Computed values

## Au2ZnSnS3Te in Cm
r2SCAN results
density of states within about 0.2 eV of the Fermi energy: 0.102 states/eV per atom

## Zn3Ag in P-6m2
HISS results
remark: doubtful
density of states within about 0.2 eV of the Fermi energy: 0.161 states/eV per atom
avg. Fermi velocity vF: 12.44 10⁵ m/s

## Ag2PdSn in Amm2
SG4 results
density of states within about 0.2 eV of the Fermi energy: 0.392 states/eV per atom
avg. Fermi velocity vF: 7.775 10⁵ m/s

## CoNiIr4 in P4/mmm
r2SCAN+rVV10 results
density of states within about 0.2 eV of the Fermi energy: 1.077 states/eV per atom
spin polarization around the Fermi energy: -2.15 %
largest atomic spin magnetic moment: 1.819 μ_B

## TaNi6In in P4/mmm
HISS results
density of states within about 0.2 eV of the Fermi energy: 0.111 states/eV per atom

## AgNi2VS4 in P-42m, uniaxial [110] strain of -1.2%
PBEsol results
density of states within about 0.2 eV of the Fermi energy: 0.809 states/eV per atom
spin polarization around the Fermi energy: -42.95 %
largest atomic spin magnetic moment: 0.485 μ_B
strain energy: 0.304 meV atom⁻¹
uniaxial stress σ (positive in tension): -0.409 GPa

## InAg4Sn in C2/m
PBEsol results
density of states within about 0.2 eV of the Fermi energy: 0.288 states/eV per atom

## Mg5Li in P-62m
r2SCAN results
density of states within about 0.2 eV of the Fermi energy: 0.309 states/eV per atom
direction-averaged Drude plasma frequency: 6.019 eV
intraband plasma energy for polarisation parallel to the basal plane: 5.881 eV
c-axis Drude plasma frequency: 6.285 eV
orientationally averaged ρλ figure of merit: 13.89 10⁻¹⁶ Ω m²
basal-plane ρλ: 14.46 10⁻¹⁶ Ω m²

## Sb2CrO2Te3 in I4/mmm
HISS results
density of states within about 0.2 eV of the Fermi energy: 0.375 states/eV per atom
spin polarization around the Fermi energy: -4.27 %
largest atomic spin magnetic moment: 3.653 μ_B

## Ge5C3 in Cm, biaxially strained by -1% in the (001) plane
PBEsol results
density of states within about 0.2 eV of the Fermi energy: 0.136 states/eV per atom

## Ti2PdAg in Fm-3m
BEEF-vdW results
density of states within about 0.2 eV of the Fermi energy: 1.365 states/eV per atom
avg. Fermi velocity vF: 2.261 10⁵ m/s
spin polarization around the Fermi energy: 32.05 %
largest atomic spin magnetic moment: 0.718 μ_B

## MoSi2-type Au2Al, +1.6% strain along the [110] axis, no transverse cell relaxation
HSE06 results
density of states within about 0.2 eV of the Fermi energy: 0.212 states/eV per atom
avg. Fermi velocity vF: 12.99 10⁵ m/s
strain energy: 2.297 meV atom⁻¹
uniaxial stress σ (positive in tension): 2.714 GPa

## La2FeZnO6 in R-3
AM05 results
density of states within about 0.2 eV of the Fermi energy: 0.595 states/eV per atom
spin polarization around the Fermi energy: -99.91 %
largest atomic spin magnetic moment: 1.707 μ_B

## B2 CoGa in Pm-3m
PBEsol results
density of states within about 0.2 eV of the Fermi energy: 0.706 states/eV per atom
avg. Fermi velocity vF: 2.662 10⁵ m/s
direction-averaged Drude plasma frequency: 4.241 eV
orientationally averaged ρλ figure of merit: 13.86 10⁻¹⁶ Ω m²

## YScSn2 in Amm2
r2SCAN+SOC results
density of states within about 0.2 eV of the Fermi energy: 0.539 states/eV per atom
avg. Fermi velocity vF: 4.569 10⁵ m/s

## RuPtAl2 in P4/mmm
PBEsol results
density of states within about 0.2 eV of the Fermi energy: 0.173 states/eV per atom
avg. Fermi velocity vF: 7.471 10⁵ m/s
Voigt–Reuss–Hill shear modulus: 112.8 GPa
Young's modulus (Voigt–Reuss–Hill average): 288.5 GPa
direction-averaged Drude plasma frequency: 4.831 eV
intraband plasma energy for polarisation parallel to the basal plane: 4.714 eV

## Nb2Pd in Fmmm
OFR2 results
density of states within about 0.2 eV of the Fermi energy: 0.703 states/eV per atom
avg. Fermi velocity vF: 5.090 10⁵ m/s

## YTiInGa in F-43m
SOGGA results
remark: not the ground state
density of states within about 0.2 eV of the Fermi energy: 1.069 states/eV per atom
avg. Fermi velocity vF: 2.349 10⁵ m/s
spin polarization around the Fermi energy: 52.96 %
largest atomic spin magnetic moment: 0.668 μ_B

## Ti2Ag in I4/mmm, uniaxial [001] strain of -1.5%
PBEsol results
density of states within about 0.2 eV of the Fermi energy: 0.661 states/eV per atom
avg. Fermi velocity vF: 3.383 10⁵ m/s
strain energy: 0.136 meV atom⁻¹
uniaxial stress σ (positive in tension): -0.627 GPa

## TiTa2Si2C5 in P3m1
r2SCAN results
density of states within about 0.2 eV of the Fermi energy: 0.328 states/eV per atom

## TaW2B6 in R-3m, -0.5% uniaxial strain along [11-20]
PBEsol results
density of states within about 0.2 eV of the Fermi energy: 0.303 states/eV per atom
strain energy: 0.328 meV atom⁻¹
uniaxial stress σ (positive in tension): -2.505 GPa

## SnGe in P-3m1, biaxially strained by +1.6% in the (0001) plane
BEEF-vdW results
density of states within about 0.2 eV of the Fermi energy: 0.229 states/eV per atom
avg. Fermi velocity vF: 3.566 10⁵ m/s
strain energy: 4.020 meV atom⁻¹
mean in-plane stress σ∥ (positive = tensile): 1.261 GPa

## Ca3MgO in Pm-3m, in the unit cell of Ba3MgO
BLYP results
density of states within about 0.2 eV of the Fermi energy: 0.616 states/eV per atom

## ZnIn2 in I4/mcm
LDA results
density of states within about 0.2 eV of the Fermi energy: 0.360 states/eV per atom